Simulation summary

crystal & system & theory & remark & result \\
\hline
Ir monomer at a close-packed step on Rh(100) & - & transition-state theory on r²SCAN+rVV10 with PBEsol's prefactor & this method missed its lab check on barriers; the program warned about an electronic state; the slab's magnetism may be an artefact & hop frequency per pathway for crossing the descending step at 25 °C 1.9e-14 s⁻¹; hop frequency per pathway for crossing the descending step at 100 °C 3.3e-09 s⁻¹; hop frequency per pathway for crossing the descending step at 250 °C 0.0031 s⁻¹; hop frequency per pathway for crossing the descending step at 400 °C 6.4 s⁻¹ \\
Ruddlesden-Popper Sr2TiO4 with 2 La for Sr and 2 Sc for Ti in 4 formula units & lowest arrangement found, stress-free, space group Pc, the ideal Ruddlesden-Popper cell's axes a ≤ b, single domain at 0 K and fixed strain & r²SCAN+rVV10 with PBEsol's Born charges and ε∞ & this method missed its lab check & smallest eigenvalue of the static dielectric tensor 19.4; second-largest eigenvalue of the total (electronic + ionic) dielectric tensor 26.5; static relative permittivity ε_r (maximum principal value) 31.5 \\